Computed values

r2SCAN meta-GGA run on La2ScFeO6 (R-3), at 5 GPa (remark: doubtful: the run may have ended in a false, metastable or unconverged electronic or spin state) finished: volume = 11.8 Å^3/atom
r²SCAN+rVV10 run on ordered Zr0.25Ti0.75Si (Pm) finished: density of states within about 0.2 eV of the Fermi energy = 0.277 states/eV per atom
r2SCAN meta-GGA run on PbSnSTe (Pmm2), -1.5% biaxial strain in the (001) plane finished: volume = 30.8 Å^3/atom
DFT (PBEsol) run on magnesium gallium aluminum oxide Mg2GaAl3O8 (Cm) finished: average electron effective mass = 0.33 mₑ
DFT (PBEsol) run on FePtNi6 (P4/mmm), -0.5% biaxial strain in the (110) plane finished: density of states within about 0.2 eV of the Fermi energy = 1.245 states/eV per atom, spin polarisation in the vicinity of the Fermi level = -60.68 %, maximum local spin moment = 2.799 μB, strain-induced change in total energy = 0.843 meV/atom, mean in-plane stress σ∥ (positive = tensile) = -2.239 GPa
DFT (PBEsol) run on K2As2SnS6 (P-3) finished: theoretical min. direct gap = 1.557 eV
DFT (PBEsol) run on yttrium scandium gallium nitride Y3Sc4GaN8 (Pmmm) finished: bulk elastic modulus = 191 GPa
r2SCAN meta-GGA run on B5Al3N8 (P3m1) finished: directionally averaged hole effective mass (harmonic mean) = 0.925 mₑ
DFT (PBEsol) run on ordered Mg0.5Cd0.5F2 (Cmmm), +3% (010) biaxial strain (remark: without LO-TO splitting) finished: highest-frequency Γ mode without LO–TO splitting = 468 cm-1
DFT (PBE) run on cadmium zinc tin oxide CdZnSn2O6 (R3) (remark: doubtful) finished: directionally averaged hole effective mass (harmonic mean) = 2.687 mₑ
MACE-MPA-0 (machine-learned potential) run on silver indium iodide AgInI2 (I4/mcm), +2% (110) biaxial strain finished: strain-induced change in total energy = 2.720 meV/atom, mean in-plane stress σ∥ (positive = tensile) = 0.599 GPa
HSE06 hybrid DFT run on YAlSi2O7 (C2), in the YScSi2O7 lattice finished: theoretical band gap = 5.84 eV
SevenNet-0 (machine-learned potential) run on intermetallic Au3Ag2In2Sn2 (Imm2), -0.75% (100) biaxial strain finished: strain-induced change in total energy = 0.248 meV/atom, mean in-plane stress σ∥ (positive = tensile) = -0.231 GPa
rev-vdW-DF2 run on hafnium titanium niobium nitride HfTi2NbN4 (P2/m) finished: volume = 10.4 Å^3/atom
HSE06@PBE run on W2Mo2S3Se5 (Pm) finished: theoretical min. direct gap = 1.578 eV
mBJ run on CdZn3Se2Te2 (Pm) finished: average electron effective mass = 0.17 mₑ